| Compound | Space group | Theory | Calculated VBM–CBM gap [eV] | expt. |
|---|---|---|---|---|
| Li2TiN2 | I4_1/acd, tetragonal | HSE | 3.39 | - |
| CaSb2O6 | P63/mcm | HSE | 4.63 | CaSb2O6 (layered structure, P-31m): band gap 3.6 eV |
| LaCuTe2 | R-3m, rhombohedral | HSE | 2.14 | - |
| CaB2O4 | Pbcn | DD-r2SCANH | 9.25 | - |
| SrZn12 | Ima2, orthorhombic | r²SCAN | 0.00 | - |
| CaGe2O5 | Pbam | HSE | 4.89 | - |
| Li8TlPb2BiO12 | C2 | G0W0 with spin-orbit coupling | 3.31 | - |
| K24Mg3InI32 | Fm-3m | HSE | 1.08 | - |